Computed values

We ran r²SCAN+rVV10 on a bilayer of α-In2Se3-type Ga2S3 (fourfold side down) on α-In2Se3-type Ga2S3 (fourfold side up) sliding from AcBbA BcCaB to AcBbA CaAbC stacking (anion positions in capital letters, lowest atomic plane first) (remark: not checked against measurements; a change to the β form may be easier than sliding) and found that its E_barrier for interlayer sliding is 14.25 meV per unit cell and its sliding energy barrier per unit area is 1.275 meV Å⁻².
We ran DFT (LDA) on 2L α-In2Se3 (tetrahedral sides outward, AbBcA/BaCcB → AbBcA/CbAaC sliding) (biaxially strained by +1%, stacking written from the bottom layer up, anion sites capitalized) (remark: not checked against measurements; a change to the β form may be easier than sliding) and found that its E_barrier for interlayer sliding is 27.11 meV per unit cell and its sliding energy barrier per unit area is 1.936 meV Å⁻².